Simulation summary

| Compound | Symmetry | Functional | Volume [Å³ per atom] |
|---|---|---|---|
| rhombohedral F6HgRh | R-3 | HISS | 15.2 |
| orthorhombic ordered Ga0.5Al0.5P | Pmm2 | GFN1-xTB (tight binding) | 21.9 |
| orthorhombic InO3Sc | Pna21 | r2SCAN+D3(BJ)-ATM | 11.7 |
| rhombohedral C4HfTi2W | R3m | vdW-DF3-opt1 | 10.6 |